Computed values

formula  space group  system  functional  result
SiI2  P-3m1  -  r²SCAN+rVV10  calculated band-gap energy 1.73 eV
W2MoSe6  P-62m  -  r2SCAN  volume 24.0 Å³ per atom
MgAuSb  F-43m  -  r2SCAN  ρ(300 K) 27.0 μΩ·cm
TlPbTe2Cl2  P21/m  -  r²SCAN+rVV10, for the best-conducting or the mean polarisation  lowest plasmon energy (best-conducting or mean polarization) 2.57 eV
Ti2MoPt  Fm-3m  -  r2SCAN  ρ(300 K) 13.2 μΩ·cm
Li2RuO3  C2/m  -  r2SCAN  volume 8.8 Å³ per atom
LiThCu4  F-43m  wavelength: 633, thickness: 10  PBE  chroma √(a*² + b*²) 4; solar absorptance of a flat surface 38 %; visible light transmission (VLT) at 10 nm film thickness 27 %; spectral width of the hyperbolic region 0.00 eV; difference in %R between polarizations (λ = 633 nm) 0 points; mean absorption cross section per unit volume of a small sphere in water at wavelengths from 400 to 700 nm 18.8 μm² per μm³
Tl4ZnBr2Cl4  Pmn21  -  r²SCAN+rVV10  formation energy -1.19 eV per atom